1. ScAgTe2 (space group P-421m), (100) surface, 13.4 Å film: PBEsol electron affinity 4.76 eV